First-principles data

DFT (PBEsol) gives a Bi dopant on an Al site (site 3 of 3) in WAl5 (space group P6322) (1 in 30) a substitutional energy of 2.70 eV. PET-OMat-S (machine-learned potential) predicts that Zr substituting for Sc (14-fold site) in Sc5Ge3 (space group Fmmm) (1 in 20) has a substitutional energy of 0.26 eV. DFT (PBEsol) gives In substituting for Pb (9-fold site) in Sr5Pb3F (space group Fmmm) (1 in 12) a substitutional energy of 0.47 eV. DFT-LDA gives an As dopant on a Se site (site 3 of 3) in Mg3Zn5S5Se3 (space group Pm) (1 in 6) (remark: doubtful: it includes the strain energy of another functional's geometry) a substitutional energy of 2.19 eV. r2SCAN+SOC gives Sn substituting for Sb (site 5 of 5) in Ga7As2Sb5 (space group Cm) (1 in 15) (remark: doubtful: it includes the strain energy of another functional's geometry) a substitutional energy of 0.80 eV. r2SCAN+rVV10 gives a Pt dopant on a Cu site in Ag5Cu (space group P-3m1) (1 in 4) a substitutional energy of -0.55 eV. r2SCAN+SOC gives a Cd dopant on a Tl site in Li3Tl (space group Fm-3m) (1 in 8) (remark: doubtful: it includes the strain energy of another functional's geometry) a substitutional energy of 0.40 eV. MACE-MPA-0 (machine-learned potential) gives an Au dopant on a Pt site (next to 11 Fe and 1 Mn) in MnFe8Pt3 (space group P2/m) (1 in 6) (remark: not the ground state) a substitutional energy of 0.89 eV. r2SCAN meta-GGA gives a Co dopant on a Nb site (site 2 of 2) in NbSe2 (space group P63/mmc) (1 in 12) (remark: doubtful: it includes the strain energy of another functional's geometry) a substitutional energy of 2.63 eV. HSE06 hybrid DFT predicts that a Sb dopant on a Po site in FrLiZnPo2 (space group I-4m2) (1 in 10) has a substitutional energy of 1.57 eV. HSE06 hybrid DFT gives Sn substituting for V in Sc3VO7 (space group C2221) (1 in 4) (remark: doubtful: it includes the strain energy of another functional's geometry) a substitutional energy of 5.60 eV. HSE06 hybrid DFT gives a Si dopant on a Sn site in Ta3Sn (space group Pm-3n) (1 in 8) a substitutional energy of -0.78 eV. r2SCAN meta-GGA predicts that a Hg dopant on an In site (site 2 of 4) in In7AsSb6 (space group I-4m2) (1 in 14) has a substitutional energy of 1.02 eV. DFT (PBEsol) predicts that a Ga dopant on a B site in Sr3B2O6 (space group R-3c) (1 in 8) has a substitutional energy of 3.26 eV. r2SCAN meta-GGA gives a Nb dopant on a Ti site in Ti2CAs (space group R-3m) (1 in 14) a substitutional energy of 0.56 eV. HSE06 hybrid DFT predicts that a P dopant on a C site (site 3 of 4) in Hf2Ti3Nb3C4 (space group P3m1) (1 in 16) has a substitutional energy of 1.10 eV. PET-OMat-S (machine-learned potential) gives Au substituting for Hf in tetragonal SrHfO3 (space group I4/mcm) (1 in 8) a substitutional energy of 11.80 eV. PET-OMat-S (machine-learned potential) predicts that an As dopant on a Ge site (site 3 of 3) in ScMn6Ge6 (space group P6/mmm) (1 in 18) has a substitutional energy of -0.14 eV. DFT-LDA gives Sn substituting for Co (12-fold site) in Co2Al5 (space group P63/mmc) (1 in 8) (remark: doubtful: it includes the strain energy of another functional's geometry) a substitutional energy of 4.23 eV. TM gives an Al dopant on a B site in HfV2B6 (space group P-31m) (1 in 18) (remark: doubtful: it includes the strain energy of another functional's geometry) a substitutional energy of 4.16 eV. DFT-LDA predicts that Sc substituting for Pt in PtTe2 (space group P-3m1) (1 in 9) (remark: doubtful: it includes the strain energy of another functional's geometry) has a substitutional energy of -0.56 eV. r2SCAN meta-GGA gives a B dopant on a P site in ScZr2P (space group Cmcm) (1 in 6) a substitutional energy of 2.68 eV. r2SCAN+D3(BJ)+SOC predicts that an In dopant on a Bi site in Pt2BiTe3 (space group P-3m1) (1 in 6) (remark: doubtful: it includes the strain energy of another functional's geometry) has a substitutional energy of -0.39 eV. DFT-LDA predicts that a Ga dopant on a Zn site in stannite CuZn2InS4 (1 in 8) (remark: doubtful: it includes the strain energy of another functional's geometry) has a substitutional energy of 1.30 eV. r2SCAN-L predicts that a Sb dopant on a Si site (8-fold site) in CaNi4Si6 (space group I-42m) (1 in 18) (remark: doubtful: it includes the strain energy of another functional's geometry) has a substitutional energy of 0.79 eV. MACE-MPA-0 (machine-learned potential) predicts that Ca substituting for Pt in PtCu3 (space group Pm-3m) (1 in 8) has a substitutional energy of 1.09 eV. r2SCAN meta-GGA predicts that an Al dopant on a Si site in LaV2Si2C (space group P4/mmm) (1 in 8) has a substitutional energy of 0.70 eV. DFT (PBEsol) gives Ge substituting for Al in BiRu2AlO6 (space group R3) (1 in 4) a substitutional energy of 3.50 eV. DFT (PBEsol) predicts that Ni substituting for Au (site 2 of 2) in Tl2Au4S3 (space group Pmmn) (1 in 16) has a substitutional energy of 0.69 eV. N12 predicts that Zn substituting for Cu in CuIn2PSe2 (space group I-4m2) (1 in 5) has a substitutional energy of 0.03 eV. r2SCAN meta-GGA predicts that a Te dopant on a Si site in ZnSiO3 (space group Ibam) (1 in 8) (remark: doubtful: it includes the strain energy of another functional's geometry) has a substitutional energy of 6.07 eV. DFT (PBEsol) gives an Ir dopant on a Si site in α-cristobalite SiO2 (1 in 8) a substitutional energy of 9.06 eV.